Simulation summary

According to DFT (r2SCAN), interstitial B at the (112)[1-10] symmetric tilt grain boundary in C11b MoSi2 (one segregated atom for every 0.82 nm² of boundary) (remark: not checked against measurements) has a segregation energy for the energetically preferred site, interstitial solute in bulk MoSi2 as reference (negative = stable segregation) of -1.72 eV.